| compound | case | observed | theory | result |
|---|---|---|---|---|
| B1 common salt | ε_[110] = +0.8%, uniaxial | unstrained NaCl (Fm-3m): band gap = 8.9 eV | HSE06@PBE | calculated direct gap E_g,dir 6.454 eV |
| rocksalt zinc monoxide | pressurized to 6 GPa | ZnO (rock salt, Fm-3m) at ambient pressure: density = 6.91 g/cm³; ZnO (rocksalt, Fm-3m): a = 4.275 Å (high-pressure phase, X-ray diffraction) | DFT (PBEsol) | lattice parameter along the a axis 4.232 Å; D_calc 7.133 g/cc; average nearest-neighbour interatomic distance 2.116 Å; shortest O nearest-neighbour distance 2.116 Å; longest O bond length in the first coordination shell 2.116 Å; volumetric change -2.948 % |